Simulation summary

- ordered AlSb₀.₅As₀.₅ in P-4m2, selenium at the antimony position (Se(Sb)), ordered alloy, chemical potentials referenced to the elemental phases: HSE06 (remark: not checked against measurements) formation energy with Fermi level in mid gap -0.99 eV, most stable charge with Fermi level in mid gap 1 e, formation energy with Fermi level at valence band top (charge +1) -1.66 eV
- sphalerite-type CdTe, hafnium at the cadmium position (Hf(Cd)), atoms exchanged with reservoirs of the pure elements: HSE06 (remark: a hybrid suits this metal reservoir poorly; not checked against measurements) formation energy with Fermi level in mid gap 0.39 eV, most stable charge with Fermi level in mid gap 2 e, formation energy with Fermi level at valence band top (charge +2) -1.18 eV, formation energy with Fermi level at valence band top (charge +1) -0.01 eV
- Si2ON2 in Cmc21, F on N's site, with the pure elements as reservoirs: HSE06 (remark: not checked against measurements) formation energy with Fermi level in mid gap 1.48 eV, formation energy with Fermi level at valence band top (charge 0) 1.48 eV
- tetragonal GeO₂, platinum at the germanium position (Pt(Ge)), atoms exchanged with reservoirs of the pure elements: rev-vdW-DF2 with HSE06 band edges (remark: not checked against measurements) formation energy with Fermi level in mid gap 3.84 eV, most stable charge with Fermi level in mid gap 0.00 e
- ordered Ga₀.₂₅Al₀.₇₅P in P-43m, platinum at the gallium position (Pt(Ga)), ordered alloy, chemical potentials referenced to the elemental phases: rev-vdW-DF2 with HSE06 band edges (remark: not checked against measurements) formation energy with Fermi level in mid gap 2.13 eV, most stable charge with Fermi level in mid gap 0.00 e
- ordered In₀.₂₅Al₀.₇₅As in P-43m, rhodium at the aluminum position (Rh(Al)), ordered alloy, chemical potentials referenced to the elemental phases: rev-vdW-DF2 with HSE06 band edges (remark: not checked against measurements) formation energy with Fermi level in mid gap 2.28 eV, most stable charge with Fermi level in mid gap 0.00 e
- cubic La₂O₃, interstitial titanium (Tiᵢ), atoms exchanged with reservoirs of the pure elements: r2SCAN with HSE06 band edges (remark: a lower state may be missing; an unsure finite-size correction; not checked against measurements) formation energy with Fermi level in mid gap -2.07 eV, most stable charge with Fermi level in mid gap 4 e
- ordered Mg₀.₅Zn₀.₅O in Pmc2₁, cobalt at the magnesium position (Co(Mg)), ordered alloy, chemical potentials referenced to the elemental phases: HSE06 (remark: a hybrid suits this metal reservoir poorly; not checked against measurements) formation energy with Fermi level in mid gap 2.34 eV, most stable charge with Fermi level in mid gap 0.00 e, formation energy with Fermi level at valence band top (charge +1) 0.71 eV, formation energy with Fermi level at valence band top (charge 0) 2.34 eV
- MgZn3Se4 in P-43m, O on Se's site, an ordered alloy, with the pure elements as reservoirs: r2SCAN with HSE06 band edges (remark: not checked against measurements) formation energy with Fermi level in mid gap -0.82 eV, most stable charge with Fermi level in mid gap 0.00 e
- hafnon (HfSiO₄), cadmium at the hafnium position (Cd(Hf)), atoms exchanged with reservoirs of the pure elements: rev-vdW-DF2 with HSE06 band edges (remark: not checked against measurements) formation energy with Fermi level in mid gap 7.85 eV, most stable charge with Fermi level in mid gap -2 e
- ordered Hf₀.₅Zr₀.₅O₂ in Cmmm, rhenium at the zirconium position (Re(Zr)), atoms exchanged with reservoirs of the pure elements: HSE06 (remark: a hybrid suits this metal reservoir poorly; not checked against measurements) formation energy with Fermi level in mid gap 6.84 eV, most stable charge with Fermi level in mid gap 0.00 e, formation energy with Fermi level at valence band top (charge +3) 0.48 eV, formation energy with Fermi level at valence band top (charge +2) 2.17 eV, formation energy with Fermi level at valence band top (charge +1) 4.34 eV, formation energy with Fermi level at valence band top (charge 0) 6.84 eV
- ordered Ga₀.₅Al₀.₅Sb in P-4m2, boron at the gallium position (B(Ga)), ordered alloy, chemical potentials referenced to the elemental phases: HSE06 (remark: not checked against measurements) formation energy with Fermi level in mid gap 1.93 eV, most stable charge with Fermi level in mid gap 0.00 e, formation energy with Fermi level at valence band top (charge 0) 1.93 eV
- rhombohedral Bi₂Se₃ in R-3m, palladium at the bismuth position (Pd(Bi)), atoms exchanged with reservoirs of the pure elements: r2SCAN+rVV10 with HSE06 band edges (remark: not checked against measurements) formation energy with Fermi level in mid gap 1.42 eV, most stable charge with Fermi level in mid gap 0.00 e
- bixbyite Dy₂O₃, interstitial palladium (Pdᵢ), atoms exchanged with reservoirs of the pure elements: HSE06 (remark: a lower state may be missing; a hybrid suits this metal reservoir poorly; the guest's 4f shell is frozen; not checked against measurements) formation energy with Fermi level in mid gap 3.40 eV, most stable charge with Fermi level in mid gap 1 e, formation energy with Fermi level at valence band top (charge +4) -2.95 eV, formation energy with Fermi level at valence band top (charge +3) -2.32 eV, formation energy with Fermi level at valence band top (charge +2) -1.30 eV, formation energy with Fermi level at valence band top (charge +1) 0.67 eV
- ordered Ga₀.₁₂₅Al₀.₈₇₅N in Cm, palladium at the gallium position (Pd(Ga)), ordered alloy, chemical potentials referenced to the elemental phases: rev-vdW-DF2 with HSE06 band edges (remark: not checked against measurements) formation energy with Fermi level in mid gap 5.39 eV, most stable charge with Fermi level in mid gap 0.00 e
- ordered Ga₀.₇₅Al₀.₂₅P in P-43m, arsenic at the gallium position (As(Ga)), ordered alloy, chemical potentials referenced to the elemental phases: rev-vdW-DF2 with HSE06 band edges (remark: not checked against measurements) formation energy with Fermi level in mid gap 2.44 eV, most stable charge with Fermi level in mid gap 0.00 e
- ordered In₀.₁₂₅Al₀.₈₇₅N in Cm, interstitial palladium (Pdᵢ), ordered alloy, chemical potentials referenced to the elemental phases: rev-vdW-DF2 with HSE06 band edges (remark: a lower state may be missing; not checked against measurements) formation energy with Fermi level in mid gap 5.49 eV, most stable charge with Fermi level in mid gap 0.00 e
- TiZrPb₂O₆ in R3m, antimony at the lead position (Sb(Pb)), Wyckoff site 3a, coordination number 9 with O ligands, mean distance 2.77 Å, each chemical potential equal to the energy per atom of the pure element: HSE06 (remark: not checked against measurements) formation energy with Fermi level in mid gap 0.07 eV
- B-Ta₂O₅, palladium at the tantalum position (Pd(Ta)), atoms exchanged with reservoirs of the pure elements: r2SCAN with HSE06 band edges (remark: not checked against measurements) formation energy with Fermi level in mid gap 10.16 eV, most stable charge with Fermi level in mid gap -1 e
- Al4Sb3As in P-43m, Pt on Al's site, an ordered alloy, with the pure elements as reservoirs: rev-vdW-DF2 with HSE06 band edges (remark: not checked against measurements) formation energy with Fermi level in mid gap 1.58 eV, most stable charge with Fermi level in mid gap 0.00 e
- rhombohedral Bi₂Te₃, beryllium at the bismuth position (Be(Bi)), atoms exchanged with reservoirs of the pure elements: rev-vdW-DF2 with HSE06 band edges (remark: not checked against measurements) formation energy with Fermi level in mid gap 0.74 eV, most stable charge with Fermi level in mid gap -1 e
- sphalerite (ZnS), interstitial chlorine (Clᵢ), atoms exchanged with reservoirs of the pure elements: HSE06 (remark: a lower state may be missing; not checked against measurements) formation energy with Fermi level in mid gap 2.82 eV, most stable charge with Fermi level in mid gap 1 e, formation energy with Fermi level at valence band top (charge +1) 1.14 eV, formation energy with Fermi level at valence band top (charge -1) 4.72 eV
- 3C-GaP, iridium at the gallium position (Ir(Ga)), under the most favourable growth conditions for the dopant, Δμ_Ir = -0.95 eV and Δμ_Ga = -0.28 eV relative to the elemental phases: r2SCAN with HSE06 band edges (remark: not checked against measurements) formation energy with Fermi level in mid gap 2.40 eV
- Al₂MgO₄ spinel, interstitial tungsten (Wᵢ), atoms exchanged with reservoirs of the pure elements: r2SCAN with HSE06 band edges (remark: a lower state may be missing; an unsure finite-size correction; not checked against measurements) formation energy with Fermi level in mid gap 7.79 eV, most stable charge with Fermi level in mid gap 3 e